Computed values

The reaction O-H* + MoO2Cl2 → O-MoO2Cl* + HCl at a full inhibitor layer of CF3COOH (bound by CF3COOH + OH* → C2O2F3* + H2O; 3.4 per nm²), less one molecule per cell, on amorphous SiO2 with 4.1 OH per nm² (1.45 nm² cell, gas at 10 Pa) was studied in transition-state theory on optB88-vdW//r2SCAN+rVV10 (remark: not checked against measurements; one patch of a glass that a learned potential made; the slab has a lower form; with estimated vibrations), where its log10 of the net rate per site in s⁻¹, ignoring competing reactions (250 °C) equals -3.7, its log10 of the net rate per site in s⁻¹, ignoring competing reactions (400 °C) equals -3.1 and its log10 of the net rate per site in s⁻¹, ignoring competing reactions (550 °C) equals -2.7.
Within DFT-LDA, a bilayer of GaSe-type In2SSe (S-In-In-Se from the bottom) on InSe in AbbA BccB stacking (sites lettered from the bottom, anions in capitals, strained to a common lattice) (remark: not checked against measurements) is found to have a valence band maximum relative to the vacuum above of -5.786 eV and a conduction band minimum relative to the vacuum above of -4.676 eV.
Within DD-r2SCAN, O on N's site next to Zn on Al's site in wurtzite AlN (space group P63mc) (in its lowest form at each charge) (remark: not checked against measurements) is found to have a relaxation volume (charge +1, Fermi level at the valence band top) of 2.9 Å³, a relaxation volume (charge +1, Fermi level at the conduction band bottom) of 9.9 Å³, a slope of the formation energy with tensile biaxial strain in the (001) plane (charge +1, Fermi level at the valence band top) of -14 meV/%, a slope of the formation energy with tensile strain under uniaxial stress along [100] (charge +1, Fermi level at the valence band top, minimum over orientations) of -8 meV/% and a slope of the formation energy with tensile strain under uniaxial stress along [100] (charge +1, Fermi level at the valence band top, maximum over orientations) of -3 meV/%.
Within PBE0-D3(BJ)//ωB97X-D3(BJ), the gas-phase reaction NH3 + Si(CH3)(OSiH3)3 → CH4 + Si(NH2)(OSiH3)3 (second reactant: a molecular model of a methyl; surface modeled: a low-k organosilicate) (remark: not checked against measurements) is found to have a reaction enthalpy at 298 K of -58.7 kJ/mol.
Within r2SCAN-D4//ωB97X-D3(BJ), the gas-phase dissociative ionization e⁻ + NsBu2 → CH3CHNCH(CH3)CH2CH3⁺ + C2H5 + 2 e⁻ (parent molecule: di-sec-butylaminyl radical) (remark: not checked against measurements) is found to have a thermochemical threshold energy at 0 K of 8.83 eV.
Within GGA-PBEsol, Pd4S (space group P-42_1c) (r2SCAN structure) is found to have a product ρλ of resistivity and mean free path (constant mean free path, along a) of 18.1 ×10⁻¹⁶ Ω m², a product ρλ of resistivity and mean free path (constant mean free path, along c) of 34.0 ×10⁻¹⁶ Ω m² and a product ρλ of resistivity and mean free path (constant mean free path, from the conductivity's mean over directions) of 21.4 ×10⁻¹⁶ Ω m².
the reaction Mo(CH3C(CH2)(CH3)N)((CH3)3CN)* → Mo((CH3)3CN)* + CH3C(CH2)(CH3)N* on Si-terminated tetragonal MoSi2(112) was studied in r2SCAN+rVV10//rev-vdW-DF2 (remark: this method puts whole depositions too far uphill; the surface itself rearranges), where its reaction energy (each species adsorbed separately) equals -0.16 eV.
Within HSE06 on r2SCAN geometries, an In atom (bonded to 6 O at 2.07 to 2.30 Å) in amorphous-phase In2O3 (defect-free, quenched sample 3) (remark: such values missed their lab check, which had only other elements; a learned potential made the glass) is found to have a quadrupole coupling C_Q of ¹¹⁵In of -137 MHz.
HfCl4 adsorbed on clean (010) surface of orthorhombic NiSi (Pnma, b < a and b < c) (1.13 nm² cell) was studied in transition-state theory on optB88-vdW//r2SCAN+rVV10 (remark: not checked against measurements; includes a rearrangement of the surface; the slab has a lower form), where its Arrhenius activation energy of molecular desorption (250 °C) equals 1.51 eV, its log10 of the rate constant of molecular desorption in s⁻¹ (150 °C) equals 0.1, its log10 of the rate constant of molecular desorption in s⁻¹ (250 °C) equals 3.5, its log10 of the rate constant of molecular desorption in s⁻¹ (350 °C) equals 5.9 and its log10 of the rate constant of molecular desorption in s⁻¹ (450 °C) equals 7.5.
Within ωB97M-V//ωB97X-D3(BJ), the gas-phase dissociative electron attachment e⁻ + Ti(NH2)2(NMe2)2 → Ti(NH2)2(NMe2) + NMe2⁻ (remark: not checked against measurements) is found to have a thermochemical threshold energy at 0 K of 2.63 eV.
Ir thermal ALD (CpIr(C2H4)2/purge/O2/purge/CH3OH/purge) on Ir(111) (doses: 10 Pa for 2 s then 100 Pa for 10 s then 100 Pa for 10 s, with 5 s purges) was studied in a mean-field microkinetic model on optB88-vdW//rev-vdW-DF2 (worse than guessing on published processes) (remark: this model missed its lab check; the model has no sink for the precursor's carbon, so any that stays limits growth; no growth of Ir; that may be false, as this functional puts deposition too far uphill; not yet steady), where its net Ir growth per cycle (200 °C) equals 0.0063 atoms/nm².
Within transition-state theory on rev-vdW-DF2//r2SCAN+rVV10, the reaction MoCl5 → MoCl4* + Cl* at a full inhibitor layer of benzenethiol (bound by PhSH → C6H5* + S* + ½ H2; 2.0 per nm²), less one molecule per cell, on bare W(110) (1.48 nm² cell, gas at 10 Pa) (remark: not checked against measurements; from a constrained structure, not a true saddle; with estimated vibrations) is found to have a log10 of the reverse rate constant in s⁻¹ (400 °C) of 8.1 and a log10 of the reaction probability per collision (400 °C) of 0.0.
F_i migration in theta-Al2O3 (path: the lowest for long-range travel along one line, charge -1) was studied in r²SCAN (remark: not checked against measurements), where its lowest principal value of the saddle's elastic dipole less the ground state's orientation average (positive if it expands the crystal) equals -12.2 eV, its middle principal value of the saddle's elastic dipole less the ground state's orientation average (positive if it expands the crystal) equals 0.0 eV and its highest principal value of the saddle's elastic dipole less the ground state's orientation average (positive if it expands the crystal) equals 5.1 eV.
Within r²SCAN, Cu (space group Fm-3m) (in compression along [111], other stresses relaxed) is found to have a stiffness of the softest long-wavelength acoustic wave (at 8% compressive strain) of 14.9 GPa and a stiffness of the softest long-wavelength acoustic wave (at 12% compressive strain) of 1.4 GPa.
2-atom Mo cluster on H-covered Si(100)-(2×1), each dimer atom bearing one H (lowest form found, including any reaction with the surface) was studied in HSE06+D3(BJ)//r2SCAN+rVV10 (remark: the same calculation in r2SCAN+rVV10 missed its lab check; it reacts with the surface, and a lower structure may well be missing; the program warned about an electronic state), where its binding energy per atom against free atoms (positive if bound) equals 2.93 eV.
Within rev-vdW-DF2//r2SCAN+rVV10, the reaction 1/2 H2(g) → H(surface) on H-adsorbed Pd(111) (θ = 22.9 H/nm², initially adsorbate-free surface) (0.79 nm² cell) (remark: r2SCAN+rVV10 missed its lab check; its electronic state is in doubt; r2SCAN+rVV10's magnetism here may be an artefact) is found to have a mean reaction energy (from zero up to this coverage) of -0.34 eV and a mean reaction energy (from 15.3 per nm² up to this coverage) of -0.07 eV.
Within GGA-PBEsol, YRh3Si2 (space group Imma) (r2SCAN structure, axes c < a < b) is found to have a mean Fermi velocity of 5.40 ×10⁵ m/s.
Within RPBE-D3//r2SCAN+rVV10, adsorbed H2O2 on the hydroxylated (-111) surface of monoclinic HfO2, with 2.3 terminal and 2.3 bridging OH groups per nm² (coverage 0.76 per nm², intact) (remark: not checked against measurements) is found to have an adsorption energy (negative if bound) of -1.26 eV.
Within r²SCAN, a Zn atom (bonded to 4 O; 3.35 Å from the defect) (the higher in coupling of 2 such) at an O vacancy holding one H (charge +1; as H on metal; the missing O was bonded to 4 Zn; nearest metals Zn at 1.7 Å, Zn at 2.0 Å, Zn at 2.4 Å, Zn at 2.6 Å and Zn at 3.4 Å) in a-InZnO (In:Zn = 1:3) (remark: such values missed their lab check; a learned potential made the glass; includes a lasting rearrangement of the glass) is found to have a quadrupole coupling C_Q of ⁶⁷Zn of 18.8 MHz and a field-gradient asymmetry η of 0.80.
the aqueous conversion of [Cd(C3H4N2)(OH)(H2O)4]⁺ (octahedral, singlet, ligand bound by 1 ring N, protonated at ring N) to [Cd(C3H4N2)(OH)(H2O)2]⁺ (tetrahedral, singlet, ligand bound by 1 ring N, protonated at ring N) (balanced by liquid water; ligand, in any protonation state: imidazole) was studied in r2SCAN-D4/SMD//B3LYP-D4 with no outer waters (remark: not checked against measurements), where its standard Gibbs energy change at 25 °C equals 6.6 kJ/mol.
RuH2(PF3)3* → RuH(PF3)3* + H* on the Al-terminated RuAl(100) surface was studied in harmonic transition-state theory on r2SCAN+rVV10//rev-vdW-DF2 (remark: the same calculation in rev-vdW-DF2 missed its lab check on barriers), where its log10 of the forward rate constant in s⁻¹ (200 °C) equals 11.3, its log10 of the forward rate constant in s⁻¹ (300 °C) equals 11.5, its log10 of the forward rate constant in s⁻¹ (400 °C) equals 11.7 and its log10 of the backward rate constant in s⁻¹ (300 °C, per site at unit coverages) equals 3.7.
Within ωB97X-D3(BJ), gaseous c-C3F6O⁺ (doublet, rearranged, cation of: hexafluoropropylene oxide) is found to have a zero-point energy of 1.069 eV.
Within PBE0-D3(BJ)/SMD//B3LYP-D4 with 12 explicit outer waters, the reaction [Cd(C3H4N2)(H2O)5]²⁺ ⇌ [Cd(C3H4N2)(OH)(H2O)4]⁺ + H⁺ in aqueous solution (ligand, in any protonation state: imidazole) (remark: the same calculation in ωB97M-V/SMD missed its lab check; the method's mean absolute error on like measurements is 2.2 log units) is found to have a pKa at 25 °C of 7.5.
Within rev-vdW-DF2, the cyclo-C(CHCH)CHCHCHCHCH adsorption structure on Mo(111) (remark: this method missed its lab check) is found to have a formation energy (against CH4(g) and H2(g)) of 6.28 eV.
the gas-phase dissociation Mo(NtBu)2(NMe2)⁻ → Mo(NtBu)2 + NMe2⁻ was studied in ωB97M-V//ωB97X-D3(BJ) (remark: not checked against measurements; a ground state's spin is unsure), where its dissociation energy at 0 K equals 4.38 eV.
the reaction Ru(acac)2(CO)2* → Ru(CH3C(O)CHC(CH2)O)(acac)(CO)2* + H* on Ru(0001) precovered with 12.6 Si per nm² (1.59 nm² cell, acac: acetylacetonate) was studied in RPBE//rev-vdW-DF2 (remark: the layer has a lower arrangement that the search missed; the barrier may be far too high, as the path may not begin at the reactant's lowest pose; the surface itself rearranges; the layer rearranges into a lower form than its reference; the search may have missed a lower arrangement of the layer; only an estimate, as no saddle converged), where its energy of the transition state relative to the gas-phase reactant equals 2.20 eV.
Within r²SCAN, a Ga atom (bonded to 4 O; 2.84 Å from the defect) at interstitial H (charge +1; as a hydroxyl; nearest metals Ga at 2.5 Å, In at 2.6 Å, In at 2.8 Å, Zn at 2.8 Å and Ga at 2.8 Å) in amorphous InGaZnO4 (remark: not checked against measurements; a learned potential made the glass; without the cell's charged background, about 0.2 eV higher per unit of positive charge; with the core hole its sign may differ) is found to have an initial-state Ga 1s binding-energy shift (relative to its element's mean in the defect-free film) of 0.28 eV and an initial-state Ga 1s binding-energy shift (relative to the same atom without the defect) of 0.12 eV.
Within LAK on r2SCAN geometries, an O atom (bonded to 3 Ga at 1.85 to 1.99 Å) in amorphous Ga2O3 (defect-free, quenched sample 4) (remark: such values missed their lab check; a learned potential made the glass) is found to have a quadrupole coupling C_Q of ¹⁷O of 5.18 MHz.
the (44-5)/(-2-27) asymmetric tilt interface between two fcc Al grains in the Σ3 misorientation about [1-10] was studied in r2SCAN + Landauer transport (remark: this method missed its lab check), where its specific resistance equals 0.254 fΩ m², its mean electron reflection probability (incident from the (44-5) grain) equals 25.2 %, its mean electron reflection probability (incident from the (-2-27) grain) equals 27.7 % and its Landauer conductance per area equals 1.043 ×10¹⁵ S/m².
Within scalar-relativistic PBE0, the Mn + Ru system (two neutral atoms in free space) (lowest electronic state found, relative to the separate atoms) (remark: not checked against measurements) is found to have an interaction energy (2 Å apart) of -0.771 eV.
the gas-phase dissociative ionization e⁻ + tBuI → CH3CICH3⁺ + CH3 + 2 e⁻ (parent molecule: tert-butyl iodide) was studied in PBE0-D3(BJ)//ωB97X-D3(BJ), where its thermochemical threshold energy at 0 K equals 10.68 eV.
wurtzite AlN alloyed with Ca and Zr at 4.17% and 4.17% of the cation sites, respectively (stress-free, one quasi-random Al44Ca2Zr2N48 cell, uniform polarization reversal through the layered hexagonal structure) was studied in DFT-LDA (remark: the same calculation in r2SCAN+rVV10 missed its lab check; real films switch at far lower fields), where its intrinsic coercive field from the path's steepest slope (forward) equals 23.3 MV/cm and its intrinsic coercive field from the path's steepest slope (backward) equals 23.1 MV/cm.